{"formula": "CsBiF6 (cesium hexafluorobismuthate)", "sg": "R-3", "xc": "r²SCAN", "density [g/cm³]": 5.06, "cohesive energy [eV/atom]": 3.44}
{"formula": "Ca2AgBi", "sg": "P21/m", "xc": "r²SCAN+rVV10", "net moment [μB/atom]": 0.00}
{"formula": "Cs2PtICl3", "sg": "Amm2", "xc": "HSE", "calculated band gap [eV]": 3.07}
{"formula": "RbGa25Ge23Te24", "sg": "R3", "xc": "r²SCAN+rVV10", "bulk modulus [GPa]": 18}